First-principles data

## MgPd4Sb3Sr2 (P-4m2, no. 115), neutral Sb vacancy (V_Sb) (4-fold site), 30-atom supercell
r2SCAN+SOC results
remark: doubtful: the cell's symmetry or starting geometry may have kept it from a lower structure
average DOS within approximately ±0.4 eV of the Fermi level: 0.492 states/eV per atom

## Pb7STe6 (P-1, no. 2), neutral Pb-on-Te antisite (Pb_Te) (site 2 of 3), 28-atom supercell
DFT (r2SCAN) results
average displacement of first-nearest-neighbor atoms away from the defect site: -0.026 angstrom
largest atomic shift in the host crystal: 0.261 angstrom